A defect pair of boron replacing carbon and vanadium replacing silicon in 4H-SiC (4H polytype, charge 0, on the C site with 4 Si at 1.89 Å and the Si site with 4 C at 1.88 to 1.89 Å, atom: V with 1 B at 1.94 Å and 3 C at 1.94 Å, part of the defect) was studied in r²SCAN ΔSCF (remark: such values missed their lab check, which had only other elements), where its core-level V 2p binding-energy shift relative to vanadium (V, not a vacancy) on Si's site at charge +1 equals -1.13 eV, its initial-state part of the V 2p shift relative to vanadium (V, which isn't a vacancy) on Si's site at charge +1 equals -1.16 eV and its V 2p core-level shift, final-state (screening) term, relative to vanadium (V) on the Si sublattice in the +1 charge state equals 0.03 eV.